Computed values

crystal  symmetry  system  theory  result
Cd4TeS3(11-20) surface  R3m  -  r²SCAN+rVV10  ionization potential (IP) 5.7 eV
Cu2CaO4  I4_1/a  element: Cu  PBEsol+U+V  mean Hubbard parameter U from linear-response calculations 12.15 eV; metal–ligand Hubbard ⟨V⟩ (LR) 1.43 eV; d-orbital contribution to the valence band maximum from PBEsol+U+V 3 %
Y3Hf(PO4)4  P1  -  hybrid DFT (HSE06)  calculated smallest valence-to-conduction band separation at the same k-point 2.29 eV
HfScN2(10-11) surface  P6_3/mmc  -  r²SCAN+rVV10  E_surf 2.4 J m-2
Zr4SiC3  P6_3/mmc  B interstitial  DFT (r2SCAN)  binding energy of an extra boron atom to the host lattice 0.47 eV; relaxation volume of one B interstitial -1.0 Å³; net cell magnetic moment change ΔM for one added B atom 0.00 μ_B
AgLa3GeSe7  P6_3  -  hybrid DFT (HSE06)  net spin moment 0.0 μ_B/atom
BaCuSb  P63/mmc  -  r²SCAN+rVV10  shear modulus 34 GPa; E 83 GPa
Cr12CdBa17S36  P1  -  DFT (r2SCAN)  net spin moment 0.0 μ_B/atom